Simulation summary

L12 CrNi3 (space group Pm-3m, no. 221), under uniaxial strain of +2% in the [001] direction / r2SCAN meta-GGA (remark: without LO-TO splitting) / ω_max(Γ): 289 1/cm
BeCuGe2As4 (space group I-42m, no. 121) / r2SCAN+SOC / density of states within about 0.2 eV of the Fermi energy: 0.377 states/eV per atom
YSc3Al4Si4 (space group Cm, no. 8) / r2SCAN meta-GGA / mass density: 3.446 g/cm3 / average nearest-neighbour interatomic distance: 2.649 Å / lattice parameter a: 7.816 Å / b: 11.08 Å / cell length c: 5.315 Å / β (conventional cell): 111.6 degrees
CdI2Cl (space group C2) / DFT (PBEsol) / cell volume per atom: 39.9 A^3/atom
Al4PAsSb2 (space group R3m, no. 160) / r2SCAN+D3(BJ) / cell volume per atom: 25.1 A^3/atom
Al2Ga2N3As (space group P3m1, no. 156) / DFT-LDA / enthalpy of formation: -0.68 eV per atom
Mn2FeSi (space group F-43m, no. 216) / HSE03 (remark: not the ground state) / density of states within about 0.2 eV of the Fermi energy: 0.611 states/eV per atom / spin polarisation near the Fermi level: -61.93 % / largest on-site spin moment: 3.993 μ_B
Zn5S2SeTe2 (space group R3m) / PET-OMat-S (machine-learned potential) (remark: without LO-TO splitting) / ω_max(Γ): 308 1/cm